Computed values

1. magnesium yttrium oxide (MgY3O) (space group Pmmm, #47): HSE06 density of electronic states g(E) within roughly 0.2 eV on either side of the Fermi level 0.543 states/eV per atom, G_VRH 37.42 GPa, VRH-averaged elastic modulus E 93.24 GPa, Poisson's ratio (Voigt–Reuss–Hill average) 0.246, polycrystalline longitudinal sound velocity 5.050 km s⁻¹, isotropic aggregate VS 2.932 km s⁻¹
2. MoRu3RhAl3 intermetallic (space group Amm2, #38): r2SCAN (remark: doubtful) electron-phonon coupling constant λ 0.104, average distance an electron travels between collisions at room temperature 19.54 nm